Crystal  System  Functional  Remark  Quadrupole coupling C_Q of ¹⁷O [MHz]
amorphous In-Ga-Zn oxide (In:Ga:Zn = 1:1:4)  O atom (bonded to 1 In, 1 Ga and 1 Zn; 3.20 Å from the defect) at an O vacancy (charge 0; the missing O was bonded to 1 In, 1 Ga and 1 Zn; nearest metals In at 1.9 Å, Zn at 2.0 Å, Ga at 2.0 Å, Zn at 3.2 Å and Zn at 3.3 Å)  LAK on r²SCAN geometries  such values missed their lab check; a learned potential made the glass; it may ionize in a larger cell  3.13